Calculated properties

Q: What does r2SCAN+rVV10 give for (NH)_S defect in isolated 1L 1T-SnS₂ (remark: a lower bound, as the guest's own compounds aren't counted; not checked against measurements)?
A: The formation energy when neutral (Sn-rich, with N from N2 gas and H from H2 gas) is -0.44 eV and the formation energy when neutral (S-rich, with N from N2 gas and H from H2 gas) is 0.25 eV.

Q: What does HSE06 hybrid DFT give for Mn on Hf's site in HfSiO4 in I41/amd (in its lowest form at each charge) (remark: the supercell may bias an open shell's anisotropy; not checked against measurements)?
A: The lowest principal value of the elastic dipole (positive if it expands the crystal) (charge -1, Fermi level at the valence band top) is -9.6 eV, the middle principal value of the elastic dipole (positive if it expands the crystal) (charge -1, Fermi level at the valence band top) is -5.5 eV and the highest principal value of the elastic dipole (positive if it expands the crystal) (charge -1, Fermi level at the valence band top) is 3.7 eV.

Task: estimate the RPBE result for ScRh3 in Pm-3m (remark: not checked against measurements).
Answer: electron-phonon coupling constant λ 0.448, transport electron-phonon coupling constant λ_tr 0.488 and logarithmic average phonon energy ω_log 16.2 meV

Task: estimate the transition-state theory on HSE06-D3(BJ)//r2SCAN+rVV10 result for pentakis(dimethylamido)tantalum adsorbed on a full inhibitor layer of (dimethylamino)trimethylsilane (bound by SiMe3(NMe2) + H* → SiC3H9* + C2H7N; 2.8 per nm²) on amorphous SiO2 with 4.1 OH per nm² (1.45 nm² cell) (remark: not checked against measurements; one patch of a glass that a learned potential made; the slab has a lower form; with estimated vibrations).
Answer: log10 of the rate constant of molecular desorption in s⁻¹ (150 °C) 12.4

Q: What does DFT (PBEsol) give for the band of the bend of SiH bonded to Si (mixed with the bend of SiH bonded to three Si; one mode per cell) at the reacting site after the step SiH3* → SiH* + H2(g) (at two bonded surface atoms (Si-SiH3 and Si-H)) on otherwise H-covered Si(110) (1.3 nm² cell) (remark: the product may have lower forms)?
A: The harmonic wavenumber is 584 cm-1.

Task: estimate the transition-state theory on r2SCAN+rVV10 result for Rh/MgO(100) (single adatom, bare surface) (remark: this method missed its lab check on barriers; only a scale, as the barrier is under 3 kT).
Answer: rate per path of hopping in the easiest direction (400 °C) 7.3e+10 s⁻¹

Q: What does HSE06 on r2SCAN geometries give for an O atom (bonded to 2 In and 1 Ga; 3.25 Å from the defect) at an O vacancy holding one H (charge +1; as H on metal; the missing O was bonded to 1 In, 1 Ga and 2 Zn; nearest metals In at 2.0 Å, Zn at 2.3 Å, Zn at 2.4 Å, Ga at 2.7 Å and Zn at 3.5 Å) in amorphous In-Ga-Zn oxide (In:Ga:Zn = 1:1:2) (remark: such values missed their lab check; a learned potential made the glass; includes a lasting rearrangement of the glass)?
A: The quadrupole coupling C_Q of ¹⁷O is -4.07 MHz.

Task: estimate the optB88-vdW//rev-vdW-DF2 result for the reaction Ni(dmap)* + H* → Ni* + Hdmap* on Si-terminated NiSi2(111) (Hdmap: 1-dimethylamino-2-propanol, dmap: 1-dimethylamino-2-propoxide) (remark: this method puts whole depositions too far uphill).
Answer: reaction energy (each species adsorbed separately) 1.36 eV

Q: What does r2SCAN+rVV10 give for a free-standing (111) film of 5 cation layers cut from polar orthorhombic (Pca21) HfO2 (polar axis c, with 4 H2O taken up on each face and 1 × (H⁺ taken off on the positive face and H⁺ added on the negative face) per 45 Å² cell) (remark: not checked against measurements; the lowest empty level may be a vacuum state; some molecules are loosely bound and turn easily; sensitive to the arrangement of H; the k-mesh can miss a band edge)?
A: The electron affinity (polarization's positive face) is 1.49 eV, the electron affinity (polarization's negative face) is 0.49 eV and the calculated band gap (counting any surface states) is 4.67 eV.

Task: estimate the RPBE result for tin cluster containing 3 atoms, supported on tungsten(110) (lowest-energy structure found, unreacted with the surface) (remark: the same calculation in r2SCAN+rVV10 missed its lab check).
Answer: binding energy per atom against isolated adatoms (positive if bound) 0.12 eV, energy to detach one atom as an isolated adatom 0.15 eV and binding energy per atom against free atoms (positive if bound) 4.00 eV

Task: estimate the r2SCAN+rVV10//rev-vdW-DF2 result for the reaction CCO* → C2* + O* on Rh(211) (remark: not checked against measurements; the slab's lower magnetic state isn't used).
Answer: reaction energy (each species adsorbed separately) -0.02 eV

Task: estimate the transition-state theory with Eckart tunneling on r2SCAN-D4//ωB97X-D3(BJ) result for the gas-phase reaction MoCl5 + Si(NH2)(OSiH3)3 → Mo(NH2)Cl4 + SiCl(OSiH3)3 (second reactant: a molecular model of an amino group on oxide; surface modeled: silicon oxynitride) (remark: not checked against measurements; overstated, as the saddle lies below the reactants).
Answer: log10 of the rate constant in cm³ molecule⁻¹ s⁻¹ (100 °C, high-pressure limit) -19.3, log10 of the rate constant in cm³ molecule⁻¹ s⁻¹ (200 °C, high-pressure limit) -18.9, log10 of the rate constant in cm³ molecule⁻¹ s⁻¹ (300 °C, high-pressure limit) -18.6 and log10 of the rate constant in cm³ molecule⁻¹ s⁻¹ (400 °C, high-pressure limit) -18.4

Q: What does PBE0-D4//rev-vdW-DF2 give for solid Ga(C9H19N)(C3HF6O)3 (C9H19N has SMILES CC1(C)CCCC(C)(C)N1, C3HF6O has SMILES [O-]C(C(F)(F)F)C(F)(F)F) (molecular solid in P21/c, primitive cell of 4 formula units, assumed to pack like the corresponding indium compound) (remark: the same calculation in rev-vdW-DF2 missed its lab check on differences between like compounds)?
A: The static sublimation energy (no vibrations) is 111.9 kJ/mol, the sublimation enthalpy at 298 K (estimated as the static energy minus 2RT) is 106.9 kJ/mol and the D4 dispersion part of the static sublimation energy is 112.9 kJ/mol.

Q: What does ωB97X-D3(BJ) give for the transition state of the gas-phase reaction HfI4 + Si(NH2)4 → Hf(NHSi(NH2)3)I3 + HI (singlet path; second reactant: a molecular model of an amino group; surface modeled: silicon nitride) (remark: another of the model's groups binds in the highest saddle, which may lie too low)?
A: The H-I distance (forming bond) is 1.64 Å and the H-I Mayer bond order (forming bond) is 0.86.

Q: What does ωB97M-V//ωB97X-D3(BJ) give for the gas-phase dissociative electron attachment e⁻ + GaH3(PH3) → GaH2(PH3) + H⁻ (remark: not checked against measurements)?
A: The thermochemical threshold energy at 0 K is 2.68 eV.

Q: What does dielectric-dependent range-separated hybrid r2SCAN give for an intralayer Cl interstitial in free-standing monolayer BiOCl (remark: a charge is only barely stable)?
A: The most stable charge with Fermi level in mid gap is 1 e, the highest stable charge is 2 e and the lowest stable charge is -1 e.